Calculated properties

In₃Te₄ (R3̄m), scheme: MBD-FI, parts: layers / the tool for HSE06 with many-body dispersion / exfoliation energy in HSE06 without a dispersion term -1.9 meV/Å²
monoclinic germanium monoarsenide, scheme: MBD-FI, parts: layers / HSE06 without dispersion (on r2SCAN+D4's structures) / exfoliation energy in HSE06 without a dispersion term 0.5 meV/Å²